* Sn3GeTe4 (R3m, rhombohedral): r2SCAN + SOC (remark: The undoped crystal's own electrons and holes change the coefficient by 10 μV/K or more up to 10¹⁸ per cm³ at 300 K, up to 10¹⁹ at 600 K and up to 10¹⁹ at 900 K, and the second set's often at heavier doping and lower temperature too. Those values hang on the gap, and on giving electrons and holes the same relaxation time. r2SCAN usually makes a gap too narrow. HSE06 gives these bands a gap of 0.17 eV) undoped Seebeck coefficient (300 K) 67 μV/K, undoped Seebeck coefficient (600 K) 95 μV/K, undoped Seebeck coefficient (900 K) 105 μV/K
* As2SeS2 (P21/c): HSE06 + SOC undoped Seebeck coefficient (best conducting, 900 K) -664 μV/K, undoped Seebeck coefficient (second, 900 K) -109 μV/K, undoped Seebeck coefficient (third, 900 K) -22 μV/K